DFT results

r2SCAN + harmonic transition-state theory run on Pd2Si in P-62m, C migration by the interstitial mechanism, in the slowest direction, within the (001) plane (remark: not checked against measurements; one saddle of the network is mostly a move of host atoms, with an assumed prefactor; one hop wasn't confirmed by a DFT saddle, so a barrier may be higher) finished: log10 of the diffusion coefficient in m²/s at 100 °C = -26.2, log10 of the diffusion coefficient in m²/s at 400 °C = -17.4, log10 of the diffusion coefficient in m²/s at 800 °C = -13.4, apparent activation energy of the diffusion coefficient at 400 °C = 1.44 eV, log10 of the diffusion pre-exponential factor D0 (m²/s) at 400 °C = -6.7